DFT results

When V_O defect in the interface region of a-Al<sub>2</sub>O<sub>3</sub> on a-InGaZnO<sub>4</sub> (at a depth of 0.4 Å in amorphous Al<sub>2</sub>O<sub>3</sub> from interface 2) is calculated with r²SCAN (remark: one site in one model; one charge is only metastable; the defect moves or rebonds away from this site; includes a wider rearrangement of the stack; an unsure charge correction; a lower structure may be missing; the same calculation in HSE06 missed its lab check), the ε(+2/0) − E<sub>VBM</sub>, a-InGaZnO<sub>4</sub> is 2.85 eV.

When C_O with added F near the a-SiO<sub>2</sub>/a-InGaZnO<sub>4</sub> interface (at a depth of 1.7 Å in amorphous InGaZnO<sub>4</sub> from interface 1) is calculated with HSE06 (remark: one site in one model; one charge is only metastable; the glass itself may hold the carrier; the passivant doesn't stay bonded at the defect; includes a wider rearrangement of the stack; this method missed its lab check), the ε(+1/0) − E<sub>VBM</sub>, a-InGaZnO<sub>4</sub> is 2.67 eV and the ε(0/-1) − E<sub>VBM</sub>, a-InGaZnO<sub>4</sub> is 2.66 eV.

When C on O's site near the interface of amorphous HfO2 on amorphous InGaZnO4 (3.1 Å into the amorphous InGaZnO4 from interface 1) is calculated with HISS (remark: one site in one model; a metastable level in HSE06; the glass itself may hold the carrier; includes a wider rearrangement of the stack; the same calculation in HSE06 missed its lab check), the ε(+1/0) − E<sub>VBM</sub>, a-InGaZnO<sub>4</sub> is 2.84 eV and the ε(-1/-2) − E<sub>VBM</sub>, a-InGaZnO<sub>4</sub> is 3.19 eV.